Simulation summary

With PBEsol, we obtain for Ta2Nb3CN4 [I4/mmm] a frequency of the lowest Γ-point optical mode (negative values denote imaginary frequencies) of 62.56 cm-1.
Calculations on Y2ScInN4 [R3m] with PBEsol yield a frequency of the lowest Γ-point optical mode (negative values denote imaginary frequencies) of 91.93 cm-1.
Calculations on CaMg2I6 [C2/m] with PBE+D3(BJ) yield a frequency of the lowest Γ-point optical mode (negative values denote imaginary frequencies) of 41.83 cm-1.
Calculations on SrZnAlSi2 [P3m1] with SevenNet-l3i5 (machine-learned potential) yield a frequency of the lowest Γ-point optical mode (negative values denote imaginary frequencies) of 73.21 cm-1.
Calculations on PbCdTe2 [R-3m] with PBEsol yield a frequency of the lowest Γ-point optical mode (negative values denote imaginary frequencies) of 55.78 cm-1.
With PET-OMat-S+D3(BJ) (machine-learned potential), we obtain for Ga2TeSe [P3m1] a frequency of the lowest Γ-point optical mode (negative values denote imaginary frequencies) of 19.71 cm-1.
With LDA, we obtain for TiCoNi2Si2 [Pmc21] a frequency of the lowest Γ-point optical mode (negative values denote imaginary frequencies) of 106.0 cm-1.
With PET-OMAD-S (machine-learned potential), we obtain for ScAlSb2 [R3m] a frequency of the lowest Γ-point optical mode (negative values denote imaginary frequencies) of 29.71 cm-1.
Calculations on Si3GeSn2 [Imm2] with PET-OMat-S (machine-learned potential) yield a frequency of the lowest Γ-point optical mode (negative values denote imaginary frequencies) of 47.48 cm-1.
Calculations on MnFe2 [Fmmm] with PET-OMat-S (machine-learned potential) yield a frequency of the lowest Γ-point optical mode (negative values denote imaginary frequencies) of 122.6 cm-1.
With MACE-MPA-0+D3(BJ) (machine-learned potential), we obtain for InGa5Te5Se [Cm] a frequency of the lowest Γ-point optical mode (negative values denote imaginary frequencies) of 35.03 cm-1.
Calculations on AlWCN [P3m1] with PET-OMat-S (machine-learned potential) yield a frequency of the lowest Γ-point optical mode (negative values denote imaginary frequencies) of 114.6 cm-1.
With MACE-MPA-0 (machine-learned potential), we obtain for TiPdSi2 [Pmn21] a frequency of the lowest Γ-point optical mode (negative values denote imaginary frequencies) of 85.49 cm-1.
Calculations on SnPt2S3Se3 [Cm] with MACE-MPA-0+D3(BJ) (machine-learned potential) yield a frequency of the lowest Γ-point optical mode (negative values denote imaginary frequencies) of 58.72 cm-1.
With PET-OMAD-S (machine-learned potential), we obtain for InAlAsBi [R3m] a frequency of the lowest Γ-point optical mode (negative values denote imaginary frequencies) of 35.61 cm-1.
Calculations on PdNi3Si4 [P2_1/m] with PBE yield a frequency of the lowest Γ-point optical mode (negative values denote imaginary frequencies) of 110.3 cm-1.
With PET-MAD-S 1.6+D3(BJ) (machine-learned potential), we obtain for Sb2SSeTe [R3m] a frequency of the lowest Γ-point optical mode (negative values denote imaginary frequencies) of 59.07 cm-1.
Calculations on HfTiSi4 [P2/c] with PET-OMAD-S (machine-learned potential) yield a frequency of the lowest Γ-point optical mode (negative values denote imaginary frequencies) of 85.86 cm-1.
Calculations on BiSb3Te6 [Pm] with PBE+D3(BJ) yield a frequency of the lowest Γ-point optical mode (negative values denote imaginary frequencies) of 38.75 cm-1.
With PBEsol, we obtain for Sr2HfTiO6 [I4/m] a frequency of the lowest Γ-point optical mode (negative values denote imaginary frequencies) of -26.12 cm-1, a direction-averaged optical dielectric constant of 5.251, a mean long-wavelength refractive index of 2.291 and a birefringence (ne − no) of 0.020.
With PBEsol, we obtain for MoGeSi [I4mm] a frequency of the lowest Γ-point optical mode (negative values denote imaginary frequencies) of 201.7 cm-1.
Calculations on TiTaGe2Si2 [C2] with PET-MAD-S 1.6 (machine-learned potential) yield a frequency of the lowest Γ-point optical mode (negative values denote imaginary frequencies) of 115.1 cm-1.
Calculations on Hf4CP4 [I4/mmm] with PBEsol yield a frequency of the lowest Γ-point optical mode (negative values denote imaginary frequencies) of 13.93 cm-1.
With PET-OMAD-S (machine-learned potential), we obtain for Ta2NbGe6 [C222] a frequency of the lowest Γ-point optical mode (negative values denote imaginary frequencies) of 101.3 cm-1.
With MACE-MPA-0 (machine-learned potential), we obtain for TaSiC2 [P6_3mc] a frequency of the lowest Γ-point optical mode (negative values denote imaginary frequencies) of 52.45 cm-1.
With SevenNet-0 (machine-learned potential), we obtain for Ta2NbSi6 [C222] a frequency of the lowest Γ-point optical mode (negative values denote imaginary frequencies) of 84.57 cm-1.
Calculations on In2AlNP2 [P3m1] with PBEsol yield a frequency of the lowest Γ-point optical mode (negative values denote imaginary frequencies) of 60.48 cm-1.
With PET-OMAD-S+D3(BJ) (machine-learned potential), we obtain for Sb4Se3Te3 [C2/m] a frequency of the lowest Γ-point optical mode (negative values denote imaginary frequencies) of 39.55 cm-1.
Calculations on TaNbC2 [P-6m2] with PBEsol yield a frequency of the lowest Γ-point optical mode (negative values denote imaginary frequencies) of 120.1 cm-1.
With PET-MAD-S 1.6 (machine-learned potential), we obtain for WMoN2 [Pnnm] a frequency of the lowest Γ-point optical mode (negative values denote imaginary frequencies) of -233.2 cm-1.
With PET-OMat-S (machine-learned potential), we obtain for TiVSi4 [F222] a frequency of the lowest Γ-point optical mode (negative values denote imaginary frequencies) of 190.8 cm-1.
Calculations on Cd4ZnS3Se2 [Imm2] with Stillinger-Weber (force field) yield a frequency of the lowest Γ-point optical mode (negative values denote imaginary frequencies) of 67.64 cm-1.